According to rVV10, Br2 Ca3 O4 Si1(110) surface in P-1 (8.8-Å-thick slab) has an electron affinity of 2.6 eV. At the DFT-HSE06 level, a freestanding sheet of B1 Se1 shows an electron affinity of 2.4 eV. At the DFT-HSE06 level, Ca1 Sn2 Te3(100) surface in Immm (11.2-Å-thick slab) shows an electron affinity of 3.6 eV. At the DFT-PBEsol level, the (010) surface of NaAuSe2 in P21/c (4.2 Å film) shows an electron affinity of 3.6 eV. At the r2SCAN+D3(BJ)-ATM level, As3 Ge1 In1 Zn1(010) surface in Cm (6.1-Å-thick slab) shows an electron affinity of 4.7 eV. At the HSE06+D3 level, a sheet of InGa5Te3Se3 in Cm (2 layers) (remark: doubtful) shows an electron affinity of 3.4 eV. At the DFT-PBEsol level, the (100) surface of Pb4CdTe5 in C2/m (11.6 Å film) shows an electron affinity of 4.1 eV. At the HISS level, the (100) surface of Pb3SSeTe in C2/m (13.0 Å film) shows an electron affinity of 3.6 eV. According to DFT (LDA), Cu1 La1 S2(11-20) surface in P3m1 (12.1-Å-thick slab) has an electron affinity of 2.7 eV. At the PBEsol+D3(BJ) level, the (11-20) surface of rhombohedral KO3I in R3m (12.3 Å film) shows an electron affinity of 3.0 eV. At the DFT-HSE06 level, Cl6 Li2 Rb1 Y1(11-20) surface in R-3 (6.5-Å-thick slab) shows an electron affinity of 1.9 eV. At the DFT (LDA) level, Ag2 Ge1 Mg1 O4(100) surface in I-4 (5.0-Å-thick slab) shows an electron affinity of 4.8 eV. At the DFT (LDA) level, a freestanding sheet of S1 Se1 Sn1 in P63mc (1-layer) (remark: doubtful) shows an electron affinity of 5.7 eV. At the DFT (LDA) level, O2 Rb1 Sc1(110) surface in I-42d (10.5-Å-thick slab) shows an electron affinity of 1.9 eV. According to DFT-r2SCAN, a (100) film of TlInSe (about 11 Å thick (on the ordered crystal's own axes), with Cs for the outermost Tl) has an electron affinity of 1.7 eV. At the r2SCAN+D3(BJ)+SOC level, a freestanding sheet of Bi3 In1 Sb2 Te9 in Cm (2-layer) (remark: doubtful) shows an electron affinity of 4.9 eV.